When Rb2SnCl6 (Fm-3m) is measured, the formation enthalpy is -1529 kJ/mol (single crystal, 298 K). At the LDA level, Rb2SnCl6 (P4/mnc) (remark: doubtful: it includes the strain energy of another functional's geometry) shows a formation energy of -1.86 eV/atom.
At the r2SCAN level, BaSrTi2O6 (Amm2) shows a formation energy of -3.43 eV/atom.
At the MS2 level, Sr₂TiRuO₆ (P4/mmm) (remark: doubtful: it includes the strain energy of another functional's geometry) shows a formation energy of -2.68 eV/atom.
At the PBE level, NaFeMnO₄ (Imma) (remark: not the ground state) shows a formation energy of -1.51 eV/atom.
According to PW91, Ru2Ni2GeSi3 (Pm) has a formation energy of -0.42 eV/atom.
According to PET-MAD-S 1.6 (machine-learned potential), Ca₃AsF₃ (Pm-3m) has a formation energy of -2.82 eV/atom.
At the PBE+D3 level, Sn₂Si₂CGe₃ (Pm) shows a formation energy of 0.27 eV/atom.
At the AM05 level, MnCoNi₆ (P4/mmm) (remark: doubtful: it includes the strain energy of another functional's geometry) shows a formation energy of -0.02 eV/atom.
At the LDA level, In₆S₂Se₃Te₄ (Cm) (remark: doubtful: it includes the strain energy of another functional's geometry) shows a formation energy of -0.39 eV/atom.
According to PET-OMat-S (machine-learned potential), Ta₂NbCN₂ (Imm2) has a formation energy of -0.85 eV/atom.
According to MACE-MPA-0 (machine-learned potential), RuCoSi2 (P4/mmm) has a formation energy of -0.51 eV/atom.
At the PBE level, hafnium germanate (P-4m2) shows a formation energy of -2.28 eV/atom.
According to LDA, Sr3Te2O9 (R-3c) (remark: doubtful) has a formation energy of -2.30 eV/atom.
According to PBEsol, ordered Hf₀.₆Zr₀.₄N (I4/mmm) has a formation energy of -1.97 eV/atom.
According to PBE, orthorhombic ZnGeN2 (Pna21) has a formation energy of -0.16 eV/atom.
According to MS2, ordered In₀.₄Ga₀.₆As₀.₆P₀.₄ (R3m) (remark: doubtful: it includes the strain energy of another functional's geometry) has a formation energy of -0.29 eV/atom.
According to PBEsol+D3(BJ), ordered InSe₀.₅S₀.₅ (R3m) has a formation energy of -0.50 eV/atom.
At the PBE+U level, La₂Mn₂SnO₉ (C2/m) shows a formation energy of -2.58 eV/atom.
At the LDA level, SnZnO₂ (P4mm) shows a formation energy of -1.25 eV/atom.
According to rev-vdW-DF2, Ti₂NbN₃ (Pmmm) has a formation energy of -1.75 eV/atom.
At the PBEsol level, ordered NiSe₀.₅Te₀.₅ (P-4m2) shows a formation energy of -0.13 eV/atom.
According to PET-MAD-S 1.6 (machine-learned potential), LiIr₂Sn (Fm-3m) has a formation energy of -0.25 eV/atom.
At the PET-OMat-S (machine-learned potential) level, TaW2Si6 (C2/m) shows a formation energy of -0.35 eV/atom.
At the MS2 level, HfSi₆C₇ (R3m) (remark: doubtful: it includes the strain energy of another functional's geometry) shows a formation energy of -0.16 eV/atom.
According to r2SCAN+D3(BJ), ordered In₀.₂₅Ga₀.₇₅Se (P3m1) (remark: doubtful: it includes the strain energy of another functional's geometry) has a formation energy of -0.65 eV/atom.
At the r2SCAN level, InGaSe₃ (R32) shows a formation energy of -0.55 eV/atom.
According to MACE-MPA-0 (machine-learned potential), ZrSnS2Se2 (Pm) (remark: doubtful: it includes the strain energy of another functional's geometry) has a formation energy of -0.84 eV/atom.
At the PBE level, ZnMnTe₂ (C2/m) shows a formation energy of -0.13 eV/atom.
At the PET-MAD-S 1.6 (machine-learned potential) level, Sn₅C₃ (P-43m) shows a formation energy of 0.94 eV/atom.
According to PBE, AuAlTe₂ (R-3m) has a formation energy of -0.15 eV/atom.
According to SevenNet-0 (machine-learned potential), ordered Ge₀.₅Sn₀.₅O₂ (Cmmm) has a formation energy of -1.64 eV/atom.
According to MACE-MPA-0 (machine-learned potential), SnCdO₂ (Cmc2₁) (remark: doubtful: it includes the strain energy of another functional's geometry) has a formation energy of -1.20 eV/atom.